Formula	Symmetry	Functional	Result
V-W-Mo compound VW₂Mo	P4/mmm, #123	r²SCAN	average atomic basin volume of vanadium from Bader analysis 10.2 Å³; average atomic basin volume of tungsten from Bader analysis 17.6 Å³; average atomic basin volume of molybdenum from Bader analysis 15.0 Å³
Lu-Rh-Cd compound Lu₂Rh₃Cd	P3̄m1, #164	r²SCAN	ρλ along the worst axis 22.4 ×10⁻¹⁶ Ω m²
Ba₄N₂BrCl	R3̄m, #166	r2SCAN+rVV10	in-plane (ab) electron effective mass 0.54 m_0; me* along c 0.65 m_0
Ca₃AlN₃ (calcium aluminum nitride)	P6₃/m, #176	r²SCAN	NN Al–N separation 1.83 Å; NN Ca–N separation 2.39 Å
ordered NiSn₀.₅Ge₀.₅	Pbcm, #57	r²SCAN	R(450 nm) 49 %; R(550 nm) 55 %; R(633 nm) 56 %; R(650 nm) 56 %
Na2ZnSi3O8	P21	r²SCAN	m*_DOS (electrons) 0.48 m_0; 300 K effective density of conduction-band states NC 8.3e+18 cm^-3; ΔE to next CB 2.04 eV; hole effective mass mp* 4.9 m_0; mdh* 9.1 m_0; effective density of states at the valence band edge at 300 K 6.9e+20 cm^-3
NaCuPO₄	P2₁/c, #14	r2SCAN+U	formation energy -2.07 eV per atom
FrYS₂ (francium yttrium sulfide)	R3̄m, #166	r2SCAN+rVV10	hole eff. mass (ab plane) 1.2 m_0; m*h,∥c 1.3 m_0
Hf-Mo-Al compound Hf₂MoAl	P4/mmm, #123	r²SCAN	ε2^inter(3 eV) 25; ε2^inter(5 eV) 9.4
CaCu5-type NdPt₅	-	r²SCAN	density of states at the Fermi energy 0.65 per eV per atom
TaVBr₆ (tantalum vanadium bromide)	P3̄1m, #162	r2SCAN+U+rVV10	formation energy -1.07 eV per atom
LiScIn₂Cl₆ (lithium scandium indium chloride)	Fm3̄m, #225	r2SCAN+rVV10	effective mass of electrons 3.30 m_0